Within transition-state theory on optB88-vdW//r2SCAN+rVV10, the reaction MoCl5 → MoCl4* + Cl* at a full inhibitor layer of tris(dimethylamino)(methyl)silane (bound by SiMe(NMe2)3 → SiC5H15N2* + C2H6N*; 1.3 per nm²), less one molecule per cell, on bare Mo(110) (1.54 nm² cell, gas at 10 Pa) (remark: not checked against measurements; an upper limit; with estimated vibrations) is found to have a log10 of the reaction probability per impingement at T = 400 °C of 0.0. Within HSE06 on r2SCAN geometries, an In atom (bonded to 6 O at 2.08 to 2.37 Å) in a-InGaZnO4 model prepared by cooling at 270 K/ps (melt-quench model no. 6, without defects) (remark: such values missed their lab check, which had only other elements; a learned potential made the glass) is found to have an indium-115 quadrupolar coupling C_Q of 219 MHz. Si2Cl6 adsorbed on a full inhibitor layer of (dimethylamino)trimethylsilane (bound by SiMe3(NMe2) + H* → SiC3H9* + C2H7N; 2.8 per nm²) on amorphous SiO2 film surface with an areal OH density of 4.1/nm² (in-plane cell area 1.45 nm², pressure of the gas 10 Pa) was studied in transition-state theory on ωB97M-V//r2SCAN+rVV10 (remark: not checked against measurements; one patch of a glass that a learned potential made; the slab has a lower form; with estimated vibrations), where its log₁₀ of the equilibrium fractional surface coverage of the undissociated molecule at 400 °C, reactions excluded equals -9.4. Within r2SCAN+rVV10, SiMe3(OEt) adsorbed on Si(100)-(2×1), with one Cl on each dimer atom (associative (non-dissociative) adsorption at 0.85 nm⁻²) is found to have a net QTAIM charge of the adsorbate of 0.01 e and an E_vac(after adsorption) − E_vac(before adsorption) of -0.23 eV. Within RPBE, hexagonal AlN (aluminum nitride) (#186) (WZ phase, relaxed [2-1-10] tensile test, constant P = −2 GPa, σ and ε referenced to the hydrostatic state) is found to have a tensile stress (true) at 15% extension of 31.6 GPa, a tensile stress (true) at 17.5% extension of 34.3 GPa, a tensile stress (true) at 19% extension of 35.1 GPa, a tensile stress (true) at 19.6% extension of 35.2 GPa, a tensile stress (true) at 20% extension of 35.2 GPa and a tensile stress (true) at 20.3% extension of 34.7 GPa. C2H4 on H-terminated Si0.5Ge0.5(100)-(2×1), with one H per dimer atom (associative (non-dissociative) adsorption at 0.82 nm⁻²) was studied in RPBE-D3//r2SCAN+rVV10 (remark: not checked against measurements; one random arrangement of the alloy; at best metastable, as a reacted form is lower in r2SCAN+rVV10), where its adsorption energy, defined as E(adsorbate/surface) − E(surface) − E(free adsorbate) equals -0.19 eV. Within HSE06 hybrid DFT, rhombohedral SnP3 (tin triphosphide) (#166) (crystal structure from r2SCAN) is found to have a ballistic conductance per unit area across the (0001) plane of 0.337 ×10¹⁵ S/m², a ballistic conductance per unit area across the (10-10) plane of 0.239 ×10¹⁵ S/m², a ballistic conductance per unit area across the (11-20) plane of 0.245 ×10¹⁵ S/m² and a ballistic conductance per unit area across the (10-11) plane of 0.263 ×10¹⁵ S/m². The reaction [C5H7O2]* + Ru(tmm)(CO)3 → [C5H7O2]Ru(tmm)(CO)2* + CO (Ru(tmm)(CO)3 = tricarbonyl(trimethylenemethane)ruthenium) at a full inhibitor layer of acetylacetone (enol) (bound by Hacac + OH* → C5H7O2* + H2O; 3.3 per nm²), less one molecule per cell, on amorphous HfO2 film surface with an areal OH density of 6.7/nm² (in-plane cell area 1.19 nm², pressure of the gas 10 Pa) was studied in transition-state theory on r2SCAN+rVV10 (remark: not checked against measurements; an unconfirmed saddle; one patch of a glass that a learned potential made; with estimated vibrations), where its common logarithm of the net per-site reaction rate in s⁻¹ at 150 °C, competition from other reactions ignored equals -20.7, its common logarithm of the net per-site reaction rate in s⁻¹ at 250 °C, competition from other reactions ignored equals -16.9 and its common logarithm of the net per-site reaction rate in s⁻¹ at 350 °C, competition from other reactions ignored equals -14.2. cyclopentadiene dehydrogenation (CpH* → (Cp)* + H*) on Ru(10-11) was studied in harmonic transition-state theory on optB88-vdW//rev-vdW-DF2 (remark: the same calculation in rev-vdW-DF2 missed its lab check on barriers), where its log10 of the forward rate coefficient in s⁻¹ at 200 °C equals 10.7, its log10 of the forward rate coefficient in s⁻¹ at 300 °C equals 11.2, its log10 of the forward rate coefficient in s⁻¹ at 400 °C equals 11.6, its log10 of the reverse rate constant in s⁻¹ at 300 °C, per site at unit coverages equals 4.6 and its log10 of the reactive uptake coefficient per gas-surface collision at T = 300 °C equals 0.0. a short-circuited NiSi2(001)/ZrO2(001)/NiSi2(001) capacitor with a ferroelectric Pca2_1 film and Ni-terminated electrodes (film thickness 8 cation planes, fluorite-structured NiSi2 strained in-plane to match the film, atomically sharp interfaces, single-domain state, P measured from cubic fluorite) was studied in RPBE on r2SCAN+rVV10 geometries (remark: the same calculation in r2SCAN+rVV10 missed its lab check; the electrode is strained by up to 5.8%; includes any change in the interface's bonding), where its change in electron Schottky barrier height on polarization reversal (P away from minus toward the electrode) equals -0.14 eV. interstitial oxygen just below the aluminum-terminated (001) surface of θ-phase CuAl2 (O areal density 1.4 nm⁻², energetically preferred site between 2.15 and 5 Å deep) was studied in rev-vdW-DF2 (remark: this method missed its lab check on pure metals), where its absorption energy (O referenced to gas-phase H2O − H2, negative = exothermic) equals -1.42 eV and its ΔE relative to on-surface O equals 0.69 eV. Within HISS, an O vacancy near the interface of amorphous HfO2 on amorphous InGaZn4O7 (0.2 Å into the amorphous HfO2 from interface 1, at a site bonded to 2 Hf + 1 Zn) (remark: one site in one model; one charge is only metastable; the defect moves or rebonds away from this site; includes a wider rearrangement of the stack; not converged with the cell's size; a lower structure may be missing; the same calculation in HSE06 missed its lab check) is found to have a trap energy E_T − E_V for the +2/+1 transition, with respect to the a-InGaZn4O7 valence band of 6.03 eV. The band of the Hf-O stretch of O bonded to C and Hf (mixed with the motion of the slab's own bonds; one mode per cell) at the reacting site after the step O-H* + Hf(OMe)4 → O-Hf(OMe)3* + MeOH on hydroxylated α-Al2O3(0001) surface with 15.3 bridging OH groups per nm² (1.4 nm² supercell) was studied in r2SCAN+rVV10 (remark: such values missed their lab check in r2SCAN+rVV10; the product may have lower forms; less sure, as it couples to atoms that were held), where its harmonic wavenumber equals 451 1/cm and its harmonic freq. (deuterated, H → D) equals 438 1/cm. An O atom (bonded to 4 Zn; 2.65 Å from the defect) at interstitial H (charge -1; as a hydroxyl; nearest metals Zn at 2.2 Å, In at 2.4 Å, Zn at 2.5 Å, In at 2.6 Å and Zn at 2.6 Å) in amorphous InZnO_x (In/Zn = 1/3) was studied in r2SCAN meta-GGA (remark: such values missed their lab check; a learned potential made the glass; it may ionize in a larger cell; metals trap two of the electrons, and in HSE06 such forms are almost never as stable as charge +1; includes a lasting rearrangement of the glass), where its oxygen-17 quadrupolar coupling C_Q equals 1.18 MHz and its EFG asymmetry parameter η equals 0.80. the gas-phase reaction SnH3(nPr) → SnH4 + propene was studied in r2SCAN-D4//PBE0-D3(BJ) (remark: not checked against measurements), where its reaction enthalpy at 298 K equals 94.6 kJ/mol. Within BEEF-vdW on rescaled rev-vdW-DF2 geometries, substitutional S at a site 5.4 Å below the Cu(100) surface (remark: the same calculation in rev-vdW-DF2 missed its lab check on pure metals) is found to have a substitution energy ΔE_sub (S reservoir: H2S gas minus H2, Cu reservoir: solid Cu) of 0.69 eV. polar orthorhombic (Pca21) HfO2 with Lu on 6.25% of the cation sites and Ta on 6.25% of the cation sites (0 GPa, Hf28Lu2Ta2O64 quasirandom supercell, single configuration) was studied in DFT (PBEsol) (remark: not checked against measurements), where its tr(ε_∞)/3 equals 5.18. Within DFT-LDA, a bilayer of WSSe (S-W-Se from the bottom) on MoSSe (S-Mo-Se from the bottom) in AbA CaC stacking (anion positions in capital letters, lowest plane first, strained to remove the lattice mismatch) (remark: not checked against measurements) is found to have an energy relative to AbA BcB stacking of 8.39 meV per unit cell, a vertical distance between the nearest atomic planes of adjacent layers of 3.024 angstrom, an electrostatic potential difference (vacuum above minus vacuum below) of 1425.0 mV, a rigid-layer shear mode frequency of 18.5 1/cm and a rigid-layer compressional mode frequency of 30.0 1/cm. Within transition-state theory on optB88-vdW//r2SCAN+rVV10, the reaction Mo(cht)(CO)3 → C10H7MoO3* + H* (by C-H scission; Mo(cht)(CO)3 = tricarbonyl(cycloheptatriene)molybdenum) at a full inhibitor layer of aniline (bound by aniline → C6H6N* + ½ H2; 2.0 per nm²), less one molecule per cell, on bare W(110) (1.48 nm² cell, gas at 10 Pa) (remark: not checked against measurements; with estimated vibrations) is found to have an Arrhenius activation energy of the surface reaction starting from the adsorbed state at 250 °C of 0.29 eV, a log10 of the rate constant from the adsorbed state in s⁻¹ at 250 °C of 10.3, a log10 of the rate constant of the reverse reaction in s⁻¹ at 250 °C of 4.1 and a log10 of the reaction probability per impingement at T = 250 °C of 0.0. Within RPBE ΔSCF on r2SCAN+rVV10 geometries, an O atom (bonded to H and C, and to Ir of the surface; donating an H bond to O) of intact adsorbed hexafluoroacetylacetone (enol) on clean Ir(111) surface (at a coverage of 0.98/nm²) (remark: its lab check passed, but had no case like this) is found to have an O 1s BE (vs. E_F, one-point calibration to experiment) of 532.17 eV. the gas-phase dissociative electron attachment e⁻ + SiI(NMe2)3 → Si(NMe2)3 + I⁻ was studied in r2SCAN-D4//ωB97X-D3(BJ) (remark: not checked against measurements), where its thermodynamic energy threshold E_thr at 0 K equals 0.43 eV. the first transition state in the aqueous cleavage of the Si-Si bond of SiH2(OH)-Si(GeH3)3 (a cluster model of SiGe) by water (3 further explicit waters, in pure water, direct path with no adduct; at this point: Si-O forms, Si-Si breaks and 2 H transfers) was studied in B3LYP-D4/C-PCM, where its distance between the central Si and the leaving Si equals 2.797 angstrom, its imag. freq. (abs. value) equals 33 1/cm, its interatomic distance r(Si-O) for the developing bond equals 1.757 angstrom and its entering group–reaction centre–leaving group angle equals 169 deg. Within r2SCAN meta-GGA, a freestanding 1.14-nm-thick (100)-oriented thin film of cubic Rh (metallic rhodium) (#225) (6 atomic layers thick, top surface covered by an ordered hydrogen overlayer at 6.9 atoms nm⁻²) is found to have a relaxed interlayer distance between layers 1 and 2 from the top of 1.838 angstrom, a relaxed interlayer distance between layers 2 and 3 from the top of 1.902 angstrom and a relaxed interlayer distance between layers 3 and 4 from the top of 1.916 angstrom. Within DFT (PBEsol), anatase TiO2 with 1 Al for Ti and 1 interstitial H in 8 formula units (lowest arrangement found, stress-free, space group P1) (remark: not checked against measurements) is found to have a lowest Γ-point optical phonon frequency (25-atom cell, no LO-TO splitting) of 77 1/cm and an ω_max(Γ) (optical modes, 25-atom cell, no LO-TO splitting) of 3391 1/cm. The (110) surface of cubic SiC (silicon carbide) (#216) (18.5 Å thick slab, relaxed (1×1) surface cell, cleaved between planes 1.54 Å apart, both surfaces terminated by Si and C, Si atom 1.47 Å below the topmost atom) was studied in r2SCAN meta-GGA, where its atomic displacement along the outward surface normal from the bulk-truncated position equals 0.06 angstrom, its lateral atomic relaxation from the bulk-truncated position equals 0.00 angstrom, its Bader charge equals 2.76 e and its minimum Si-C distance equals 1.849 angstrom. Within r2SCAN meta-GGA, a Ga atom (bonded to 5 O; 3.35 Å from the defect) at interstitial H (charge -1; as H on metal; nearest metals In at 1.8 Å, Zn at 2.1 Å, In at 2.6 Å, Zn at 2.8 Å and In at 3.0 Å) in amorphous phase of In-Ga-Zn-O with 4:1:1 cation stoichiometry (remark: such values missed their lab check; a learned potential made the glass; usually not the lowest form at this charge) is found to have a C_Q (e²qQ/h) of ⁷¹Ga of 23.3 MHz and an EFG asymmetry parameter η of 0.61. The reaction Si-C + H2O → Si-OH + H-C of one molecule with one Si-C bond in amorphous SiOCN with 11% H (modelled as Si40O40N18C10H14) (lowest found in a search over such bonds) was studied in rev-vdW-DF2 on r2SCAN+rVV10 geometries (remark: barely checked against measurements; the glass is a bond-switching model; probably about 0.2 eV too low, to judge by coupled cluster on molecules), where its transition-state energy relative to the gas-phase molecule and pristine glass equals 0.70 eV. The point defect Cr_Ga in monoclinic gallia (charge +1, spin 1, on the Ga site with 6 O at a mean 2.00 Å, about Cs symmetry, nucleus: Cr with 6 O at 1.85 to 2.02 Å, part of the defect and with the most spin) was studied in HSE06 hybrid DFT (remark: transition-metal guests' couplings missed their lab check; the orbital term is left out, and may be large), where its ⁵³Cr isotropic hyperfine parameter a equals 28.7 MHz and its anisotropic hyperfine constant b of ⁵³Cr (A∥ = a + 2b) equals -9.40 MHz. gadolinium-doped wurtzite GaN (25% of cation sites) (zero stress, single Ga36Gd12N48 SQS, lowest-energy unconstrained switching path found, 48 f.u. reversed) was studied in r2SCAN+rVV10 (remark: not checked against measurements), where its barrier height for polarization switching equals 88.8 meV per formula unit. A vacancy of O next to a vacancy of Si in Si2N2O (Cmc21) (charge 0, spin 1, about C1 symmetry, nucleus: Si with 1 O at 1.63 Å and 3 N at 1.69 to 1.74 Å, 1.69 Å from the atom with the most spin, the higher in isotropic coupling's size of 2 such) was studied in r2SCAN on HSE06 geometries (remark: the ground state is unsure; the isotropic part lacks core polarization), where its ²⁹Si a_iso equals 16.0 MHz and its anisotropic ²⁹Si hyperfine constant b (A∥ = a + 2b) equals -0.94 MHz. Within a mean-field microkinetic model on optB88-vdW//rev-vdW-DF2 (worse than guessing on published processes), thermal-mode ALD of CoSi, step 1 Co(CO)3(NO), step 2 SiH3Cl, on the CoSi(100) growth surface with both Co and Si in the terminating layer (doses: 10 Pa for 2 s then 100 Pa for 10 s, with 5 s purges) (remark: this model missed its lab check; growth from the precursor alone may be false; the model has no sink for the precursor's carbon, so any that stays limits growth; some by-products' volatility is assumed; saturation is unsure, as dense layers rebuild the surface; no growth of CoSi, with solid Si3N4 favoured; that may be false, as this functional puts deposition too far uphill; the precursor alone deposits more if its residues can form a compound; not yet steady) is found to have a net Co GPC at 200 °C of 0.035 atoms/nm² and a net Si GPC at 200 °C of 0.070 atoms/nm². RuF3 on the Ru/Si-terminated CsCl-type RuSi(110) surface was studied in rev-vdW-DF2 (remark: this method missed its lab check on binding energies), where its Gibbs free energy change on adsorption (harmonic) at 200 °C and 10 Pa equals -2.41 eV, its Gibbs free energy change on adsorption (harmonic) at 300 °C and 10 Pa equals -2.10 eV and its Gibbs free energy change on adsorption (harmonic) at 400 °C and 10 Pa equals -1.79 eV.